First-principles data

Within SevenNet-l3i5 (machine-learned potential), Ti3Cr2 [I4/mmm] is found to have a Voigt–Reuss–Hill shear modulus of 14.02 GPa, an E_VRH of 40.86 GPa, an elastic modulus C11 of 214.1 GPa, an elastic modulus C12 of 127.5 GPa, an elastic modulus C13 of 125.6 GPa and an elastic modulus C33 of 237.5 GPa.
Within PET-OMat-S (machine-learned potential), YScAlIn3Te6 [P1, triclinic] is found to have a Voigt–Reuss–Hill shear modulus of 12.22 GPa, an E_VRH of 31.54 GPa, a highest zone-center phonon frequency of the computed cell of 319.7 cm-1, an energy relative to the C2 ordering with 40% unlike pairs of 19.80 meV per atom, a Poisson's ratio νH in the Hill approximation of 0.290 and a longitudinal sound speed in the polycrystalline material of 2.762 km/s.
Al5BNP3As2 [Pm, monoclinic] was studied in PET-OMAD-S (machine-learned potential), where its Voigt–Reuss–Hill shear modulus equals 47.67 GPa, its E_VRH equals 121.9 GPa, its Poisson's ratio νH in the Hill approximation equals 0.278, its longitudinal sound speed in the polycrystalline material equals 6.988 km/s, its speed of sound (shear waves, polycrystal) equals 3.874 km/s and its elastic-constant Debye temperature TD equals 494.5 K.
Within MACE-MPA-0 (machine-learned potential), LuSc2ZnN [P4/mmm, tetragonal] is found to have a Voigt–Reuss–Hill shear modulus of 64.42 GPa, an E_VRH of 159.2 GPa, an elastic modulus C11 of 167.4 GPa, an elastic modulus C12 of 73.33 GPa, an elastic modulus C13 of 57.05 GPa and an elastic modulus C33 of 192.5 GPa.
C6H10ClNPbS2 [P-1] was studied in PET-OMAD-S+D3(BJ) (machine-learned potential), where its Voigt–Reuss–Hill shear modulus equals 7.16 GPa, its E_VRH equals 17.97 GPa, its Poisson's ratio νH in the Hill approximation equals 0.255, its longitudinal sound speed in the polycrystalline material equals 2.710 km/s, its speed of sound (shear waves, polycrystal) equals 1.554 km/s and its elastic-constant Debye temperature TD equals 232.9 K.
Hf2CoAl3 [P6_3/mmc, hexagonal] was studied in HSE06 (remark: doubtful), where its Voigt–Reuss–Hill shear modulus equals 99.85 GPa, its E_VRH equals 236.2 GPa, its elastic modulus C11 equals 258.6 GPa, its elastic modulus C12 equals 59.21 GPa, its elastic modulus C13 equals 56.14 GPa and its elastic modulus C33 equals 257.7 GPa.
Within PET-OMAD-S (machine-learned potential), Cs2ScBr5 [P4/mmm, tetragonal] is found to have a Voigt–Reuss–Hill shear modulus of 5.93 GPa, an E_VRH of 15.07 GPa, an elastic modulus C11 of 19.14 GPa, an elastic modulus C12 of 1.97 GPa, an elastic modulus C13 of 5.66 GPa and an elastic modulus C33 of 43.35 GPa.
MgZrNi2 [P4_2/mmc, tetragonal] was studied in PET-OMat-S (machine-learned potential), where its Voigt–Reuss–Hill shear modulus equals 37.21 GPa, its E_VRH equals 98.97 GPa, its highest zone-center phonon frequency of the computed cell equals 287.0 cm-1, its relative energy vs. Fm-3m ordering equals 63.30 meV per atom, its Poisson's ratio νH in the Hill approximation equals 0.330 and its longitudinal sound speed in the polycrystalline material equals 4.856 km/s.
Within MACE-MPA-0 (machine-learned potential), CoAu2PdIn [P3m1, trigonal] is found to have a Voigt–Reuss–Hill shear modulus of 22.05 GPa, an E_VRH of 61.59 GPa, an elastic modulus C11 of 134.3 GPa, an elastic modulus C12 of 98.52 GPa, an elastic modulus C13 of 69.94 GPa and an elastic modulus C33 of 149.5 GPa.
Within SevenNet-0 (machine-learned potential), Sc2MnAg [P4/mmm, tetragonal] is found to have a Voigt–Reuss–Hill shear modulus of 21.55 GPa, an E_VRH of 57.05 GPa, an elastic modulus C11 of 83.32 GPa, an elastic modulus C12 of 28.16 GPa, an elastic modulus C13 of 45.24 GPa and an elastic modulus C33 of 84.68 GPa.
Within rigid-ion Morse (force field), SrCaGeO4 [Cmcm, orthorhombic] is found to have a Voigt–Reuss–Hill shear modulus of 69.21 GPa, an E_VRH of 179.0 GPa, a Poisson's ratio νH in the Hill approximation of 0.293, a longitudinal sound speed in the polycrystalline material of 6.853 km/s, a speed of sound (shear waves, polycrystal) of 3.707 km/s and an elastic-constant Debye temperature TD of 531.4 K.
Within PET-OMat-S (machine-learned potential), Cr8N [P42/mnm] (on the lattice of V8N) is found to have a Voigt–Reuss–Hill shear modulus of 90.79 GPa, an E_VRH of 232.4 GPa, an elastic modulus C11 of 311.3 GPa, an elastic modulus C12 of 146.6 GPa, an elastic modulus C13 of 97.28 GPa and an elastic modulus C33 of 287.8 GPa.
Within SevenNet-l3i5 (machine-learned potential), Ba2SrCaSe3S [P1, triclinic] is found to have a Voigt–Reuss–Hill shear modulus of 20.08 GPa, an E_VRH of 51.57 GPa, a highest zone-center phonon frequency of the computed cell of 188.1 cm-1, a relative energy vs. Pm ordering of 2.617 meV per atom, a Poisson's ratio νH in the Hill approximation of 0.284 and a longitudinal sound speed in the polycrystalline material of 3.920 km/s.
CuIn3As2S2 [P-4m2] was studied in r2SCAN, where its Voigt–Reuss–Hill shear modulus equals 26.22 GPa, its E_VRH equals 69.19 GPa, its elastic modulus C11 equals 112.0 GPa, its elastic modulus C12 equals 32.44 GPa, its elastic modulus C13 equals 52.00 GPa and its elastic modulus C33 equals 79.34 GPa.
Within PET-OMat-S (machine-learned potential), LaAu [Pnma, orthorhombic] is found to have a Voigt–Reuss–Hill shear modulus of 17.79 GPa, an E_VRH of 48.79 GPa, a Poisson's ratio νH in the Hill approximation of 0.371, a longitudinal sound speed in the polycrystalline material of 2.947 km/s, a speed of sound (shear waves, polycrystal) of 1.333 km/s and an elastic-constant Debye temperature TD of 147.6 K.
La5SbBi4 [I4/m, tetragonal] was studied in MACE-MPA-0 (machine-learned potential), where its Voigt–Reuss–Hill shear modulus equals 30.98 GPa, its E_VRH equals 76.63 GPa, its elastic modulus C11 equals 104.6 GPa, its elastic modulus C12 equals 25.46 GPa, its elastic modulus C13 equals 15.55 GPa and its elastic modulus C33 equals 114.6 GPa.